Computed values

1. Y2Zn3Al in Imm2: DFT (r2SCAN) volume 21 Å³/atom
2. Sc2Co3 in Immm: DFT (r2SCAN) volume 15 Å³/atom
3. ordered PdSn0.5Ge0.5 in No. 14: DFT (r2SCAN) volume 18 Å³/atom
4. RhNi2Sb in No. 12: DFT (r2SCAN) volume 14 Å³/atom
5. Ga2MgTe4 in No. 111: r²SCAN+rVV10 volume 32 Å³/atom
6. TiU2Tl3Se6 in No. 12: r²SCAN+rVV10 volume 28 Å³/atom
7. AuPt2Ca2 in No. 15: DFT (r2SCAN) volume 21 Å³/atom
8. Na3Cr2PaSe6 in C2/m: DFT (r2SCAN) volume 23 Å³/atom
9. Co2K3Cl2F5 in No. 44: r²SCAN+U volume 17 Å³/atom
10. K5OsO6 in C2/m: DFT (r2SCAN) volume 17 Å³/atom
11. Ru3Hf2Sc in No. 123: DFT (r2SCAN) volume 17 Å³/atom
12. Ni14FeTa in No. 123: DFT (r2SCAN) volume 11 Å³/atom